{"compound": "the reaction Ru(tmm)(CO)2* → Ru(CO)2* + tmm* on Ru(10-15)", "system": "tmm: trimethylenemethane", "method": "optB88-vdW//rev-vdW-DF2", "remark": "the same calculation in rev-vdW-DF2 missed its lab check; the saddle is mainly another motion than the bond's breaking", "barrier height from the adsorbed reactant to the transition state [eV]": 0.26}
{"compound": "scission of surface-bound IrH(CO) into surface-bound IrH and CO on Ir(111)", "method": "optB88-vdW//rev-vdW-DF2", "remark": "the same calculation in rev-vdW-DF2 missed its lab check", "barrier height from the adsorbed reactant to the transition state [eV]": 0.41}
{"compound": "elementary step SiH2* + * → SiH* + H* on W(110)", "method": "optB88-vdW//rev-vdW-DF2", "remark": "the same calculation in rev-vdW-DF2 missed its lab check", "barrier height from the adsorbed reactant to the transition state [eV]": 0.04}
{"compound": "NH2 dissociation to NH + H on Mo(110) with 7.1 preadsorbed NH per nm²", "system": "1.12 nm² cell", "method": "r2SCAN+rVV10//rev-vdW-DF2", "remark": "the same calculation in rev-vdW-DF2 missed its lab check on clean surfaces' barriers; the layer has a lower arrangement that the search missed; the barrier may be too high, as the path starts above the reactants' lowest state; the layer rearranges into a lower form than its reference; the search may have missed a lower arrangement of the layer", "barrier height from the adsorbed reactant to the transition state [eV]": 0.70, "E_TS(covered) − E_TS(clean), both relative to the gas phase [eV]": 0.43}
{"compound": "Si2H6* dissociation to 2 SiH3* on Rh(111) pre-covered with 9.9 Si atoms/nm²", "system": "1.01 nm² cell", "method": "rev-vdW-DF2", "remark": "this method missed its lab check on clean surfaces' barriers", "barrier height from the adsorbed reactant to the transition state [eV]": 0.51, "E_TS − E(separately adsorbed products) [eV]": 1.83, "transition-state energy referenced to the vapour-phase reactant [eV]": 0.14}
{"compound": "reaction Al(C2H5)(hfac)* → Al(hfac)* + C2H5* on Al-terminated θ-CuAl2(001)", "system": "hfac: hexafluoroacetylacetonate", "method": "r2SCAN+rVV10//rev-vdW-DF2", "remark": "the same calculation in rev-vdW-DF2 missed its lab check", "barrier height from the adsorbed reactant to the transition state [eV]": 1.29}
{"compound": "CH3OH(ads) → CH3O(ads) + H(ads) on Al-terminated γ-TiAl(110)", "method": "optB88-vdW//rev-vdW-DF2", "remark": "the same calculation in rev-vdW-DF2 missed its lab check", "barrier height from the adsorbed reactant to the transition state [eV]": 0.34, "transition-state energy referenced to the vapour-phase reactant [eV]": -0.39}
{"compound": "the reaction CH2NH* → CH2* + NH* on Si-terminated PtSi(011) (axes b < a < c)", "method": "optB88-vdW//rev-vdW-DF2", "remark": "the same calculation in rev-vdW-DF2 missed its lab check", "barrier height from the adsorbed reactant to the transition state [eV]": 1.69, "transition-state energy referenced to the vapour-phase reactant [eV]": -0.30}
{"compound": "reaction Sc(Me-amd)2* → Sc(CH3NC(CH3)NCH2)(Me-amd)* + H* on Al/Sc-terminated Al3Sc(111)", "system": "Me-amd: N,N'-dimethylacetamidinate", "method": "RPBE//rev-vdW-DF2", "barrier height from the adsorbed reactant to the transition state [eV]": 1.08}
{"compound": "elementary step CH3C(O)NCH2* + * → CH3C(O)NCH* + H* on Cu(111)", "method": "RPBE//rev-vdW-DF2", "barrier height from the adsorbed reactant to the transition state [eV]": 1.37, "transition-state energy referenced to the vapour-phase reactant [eV]": 1.27}
{"compound": "the reaction Ir(acac)(CO)2* → Ir(acac)(CO)* + CO* on Al/Ir-terminated IrAl(110)", "system": "acac: acetylacetonate", "method": "optB88-vdW//rev-vdW-DF2", "remark": "the same calculation in rev-vdW-DF2 missed its lab check", "barrier height from the adsorbed reactant to the transition state [eV]": 0.49, "transition-state energy referenced to the vapour-phase reactant [eV]": -2.19}
{"compound": "surface reaction CHOH_ads → COH_ads + H_ads on CoSi2(110), Co/Si termination", "method": "rev-vdW-DF2", "remark": "this method missed its lab check", "barrier height from the adsorbed reactant to the transition state [eV]": 1.02}
{"compound": "reaction Al(C2H5)* → Al* + C2H5* on Al-terminated RuAl(100)", "method": "r2SCAN+rVV10//rev-vdW-DF2", "remark": "the same calculation in rev-vdW-DF2 missed its lab check", "barrier height from the adsorbed reactant to the transition state [eV]": 0.36}
{"compound": "surface reaction cyclo[CH(SiH2)CHCHCHCH](ads) → Cp(ads) + SiH2(ads) on Si-terminated IrSi(011) in the b < a < c setting", "method": "r2SCAN+rVV10//rev-vdW-DF2", "remark": "the same calculation in rev-vdW-DF2 missed its lab check; the saddle is mainly another motion than the bond's breaking", "barrier height from the adsorbed reactant to the transition state [eV]": 0.63}
{"compound": "HCHO* → HCO* + H* on the Al-terminated Al3Ta(110) surface", "method": "r2SCAN+rVV10//rev-vdW-DF2", "remark": "the same calculation in rev-vdW-DF2 missed its lab check", "barrier height from the adsorbed reactant to the transition state [eV]": 1.06, "transition-state energy referenced to the vapour-phase reactant [eV]": -0.68}
{"compound": "CH3C* decomposition to CH2C* + H* on the Si termination of C49-TiSi2(021) in the a < c < b cell setting", "method": "optB88-vdW//rev-vdW-DF2", "remark": "the same calculation in rev-vdW-DF2 missed its lab check", "barrier height from the adsorbed reactant to the transition state [eV]": 1.11}